{"compound": "trigonal YOF", "system": "point defect Fe_Y", "method": "DD-RSH-CAM", "Fe–O nearest-neighbour bond length for charge -3 [Å]": 1.98, "displacement of Fe from the lattice site in charge state -3 [Å]": 0.92}